TaMo (#65), biaxially strained by +2.25% in the (100) plane by EAM (force field) => ΔE vs. the undeformed cell 16.93 meV atom⁻¹, direction-averaged in-plane stress σip (positive for tension) 7.141 GPa
Sn₆C₅Ge (#156) by rev-vdW-DF2 => formation enthalpy 0.8 eV per atom